Simulation summary

Within r2SCAN+rVV10, hexanethiol adsorbed on amorphous HfO2 surface with an OH density of 6.7 nm⁻² (A = 1.19 nm² per cell) (remark: one patch of a glass that a learned potential made) is found to have a shortest S–Hf distance between the molecule and the surface (S in the molecule, Hf in the surface) of 2.94 angstrom and a net QTAIM (Bader) charge of the adsorbed species of 0.02 e.